Calculated properties

Task: estimate the r²SCAN result for Fe substituting for Mo (FeMo) in MoNi₅ (F-43m, no. 216) (1 out of 4) (remark: doubtful).
Answer: substitution energy E_sub 0.5 eV

Q: What does PET-MAD-S 1.6 (machine-learned potential) give for AgBiF₄ (P4/mmm, no. 123) (remark: without LO-TO splitting)?
A: The highest phonon wavenumber at q = 0 (without LO–TO splitting) is 376 cm⁻¹.

Task: estimate the HSE result for the (100) surface of Ca₂ZnO₃ (Cmc2₁, no. 36) (film 11.2 angstroms in thickness).
Answer: computed energy band gap 3.2 eV

Q: What does HSE give for I substituting for Te (ITe) (next to 2 Hf and 1 Pt) in a sheet of Hf₂PtSe₄Te₂ (1 out of 10)?
A: The computed width of the largest electronic gap close to EF is 0.710 eV and the computed E_LUMO − E_HOMO is 0.000 eV.

Q: What does LDA give for SrLiBiTe₃ (P2₁/m, no. 11) (remark: doubtful: it includes the strain energy of another functional's geometry)?
A: The formation energy from the elements is -0.9 eV atom⁻¹.

Task: estimate the rVV10 result for Pt substituting for Pd (PtPd) (12-fold site) in La₃Pd₅Si (C2/m, no. 12) (1 out of 20).
Answer: electronic density of states near the Fermi level (within about 0.4 eV) 0.527 states/eV per atom

Task: estimate the GGA-PBEsol result for Zr₆N₅ (C2/m, no. 12).
Answer: softest optical mode frequency at q = 0 (negative if unstable) 171.0 cm⁻¹

Q: What does HSE give for Re substituting for Mo (ReMo) (6-fold site) in Mo₃C₂Si (P6₃/mmc, no. 194) (1 out of 24)?
A: The electronic density of states near the Fermi level (within about 0.4 eV) is 0.529 states/eV per atom.

Task: estimate the MACE-MPA-0 (machine-learned potential) result for the (001) surface of YbNi4P2 (P42/mnm) (7.1 Å film).
Answer: γ_surf 1.9 J/m^2

Task: estimate the HSE result for Fe substituting for In (FeIn) in hexagonal YInO₃ (P6₃cm, no. 185) (1 out of 6).
Answer: cell parameter a 6.242 Å, unit-cell parameter c 12.16 Å, average nearest-neighbor distance at the 5-coordinate dopant site 1.985 Å and atomic volume change ΔΩ/Ω0 -1.829 %

Task: estimate the PET-OMat-S (machine-learned potential) result for Ga₃SiCPN₂ (Pm, no. 6).
Answer: longitudinal wave velocity of the polycrystalline aggregate 7.205 km s⁻¹, shear sound speed (polycrystalline) 4.228 km s⁻¹ and Debye temperature from elastic constants 589.1 K

Q: What does CHGNet 0.3.0 (machine-learned potential) give for the (100) surface of monoclinic Lu₂O₃ (film 4.5 angstroms in thickness)?
A: The γ_surf is 1.1 J/m^2.